With r2SCANh, we obtain for MoBO3 (space group R-3c) a V/N of 10 Å³ per atom.